{"formula": "cross-layer O_SV_S complex in suspended monolayer 2H-MoS2", "xc": "HSE06", "remark": "not checked against measurements", "binding energy E_b for neutral pair from neutral constituents (positive = bound) [eV]": 0.08}